DFT results

CrNbO4 (chromium orthoniobate) (Cmcm, No. 63) by DFT-PBEsol (remark: doubtful: it includes the strain energy of another functional's geometry) => formation energy from the elements -2.42 eV/atom
ordered Na0.75Li0.25S (P3m1, No. 156) by DFT (LDA) => calculated direct gap Eg,dir 1.114 eV
MgZnO2 (P3m1) by PBE0@PBE => calculated Eg 4.33 eV [experimental value: Mg0.5Zn0.5O (alloy): band gap 4.5 eV (film, metastable solid solution)]
Pb2RuTaO6 (Pmm2, No. 25) by AM05 => formation energy from the elements -1.68 eV/atom
C14 NbFe2 by TPSS => electronic density of states near the Fermi level (within about 0.4 eV) 1.292 states/eV per atom, spin polarisation in the vicinity of the Fermi level -4.05 %, largest local spin magnetic moment μ_spin 1.510 μ_B
PtNi3In4 (R3) by WC (remark: doubtful: it includes the strain energy of another functional's geometry) => formation energy from the elements -0.16 eV/atom
LaPbAlNbO6 (F-43m, No. 216), external pressure of 20 GPa by DFT-PBE => calculated Eg 0.00 eV
InBSb2 (Cm, No. 8) by AM05 => formation energy from the elements 0.50 eV/atom
MnAl3N (P4/mmm, No. 123) by DFT-PBEsol => calculated Eg 0.00 eV
rhombohedral barium titanium oxide (R3m, No. 160), under biaxial strain of +1% in the (0001) plane by GLLB-SC => effective mass of electrons 1.50 m₀ [experimental value: BaTiO3 (P4mm): electron mass 6.5 m_e (n-type)]
ordered NiP0.5As0.5 (P-6m2, No. 187), under biaxial strain of +3% in the (0001) plane by DFT (LDA) => wavenumber of the lowest-lying optical phonon at the Brillouin zone centre (negative if imaginary) 84.26 1/cm
CrSSe (P3m1, No. 156), under biaxial strain of -4.5% in the (0001) plane by DFT-PBEsol => magnetization M 0.70 μB/atom
LaV2F11 (I4/mcm, No. 140) by PBE+U => largest local spin magnetic moment μ_spin 0.990 μ_B
1T-tin(IV) selenide (P-3m1, No. 164), uniaxial strain ε = +1.5% along [11-20] by PET-OMat-S+D3(BJ) (machine-learned potential) => strain energy 1.043 meV per atom, axial stress under uniaxial loading (tensile positive) 0.757 GPa
Fe2CoPd (P4/mmm) by DFT-PBE => a-axis lattice constant 2.744 angstrom, c lattice constant 6.740 angstrom, theoretical density 9.063 g/cm^3, average nearest-neighbor distance ⟨dNN⟩ 2.515 angstrom, minimum distance from Fe to its nearest neighbors 2.457 angstrom, longest Fe–X distance (X = first-shell neighbor) 3.014 angstrom
ScZnInO4 (R3m, No. 160) by DFT-PBEsol => atomic volume 12.6 Å3/atom
RbCaHfNbO6 (F-43m, No. 216), in the KCaHfNbO6 lattice by DFT-PBEsol (remark: doubtful) => directional harmonic mean hole mass ⟨1/mh*⟩⁻¹ 1.335 m₀
ordered Cd0.5Zn0.5O (P3m1, No. 156), under biaxial strain of +1% in the (0001) plane by HSEsol => calculated direct gap Eg,dir 1.344 eV
ZnCuO2 (P4mm, No. 99) by DFT-r2SCAN => electronic density of states near the Fermi level (within about 0.2 eV) 0.217 states/eV per atom, avg. Fermi velocity vF 5.522 10⁵ m/s
PbCaF4 (R-3m, No. 166) by PBE+D3(BJ) => second-order elastic constant C13 56.64 GPa, second-order elastic constant C33 110.4 GPa, second-order elastic constant C44 34.47 GPa, polycrystalline Poisson's ratio ν (Hill average) 0.333, polycrystalline longitudinal elastic wave velocity vl 4.373 km s⁻¹, shear sound speed (polycrystalline) 2.189 km s⁻¹
CuMgSe2 (R3m, No. 160) by PET-OMat-S (machine-learned potential) => wavenumber of the lowest-lying optical phonon at the Brillouin zone centre (negative if imaginary) 48.98 1/cm
NaCl-type sodium hydride by HSE06@PBE => calculated Eg 4.85 eV
ordered Sn0.5Ge2.5N4 (F-43m, No. 216), uniaxial strain ε = -0.8% along [001] by PET-MAD-S 1.6 (machine-learned potential) => atomic volume 10.4 Å3/atom
LaAs3O8 (Cm) by DFT-PBEsol => calculated Eg 1.94 eV